We ran DFT-r2SCAN on ZrTi2CuN (space group P4/mmm) (remark: metallic, and in good metals electrons carry most of the heat) and found that its bulk/shear modulus ratio is 1.95, its longitudinal speed of sound is 6.87 km/s, its transverse acoustic velocity is 3.79 km/s, its Debye velocity is 4.23 km/s, its T_D is 514 K and its minimum phonon thermal conductivity is 1.3 W m-1 K-1.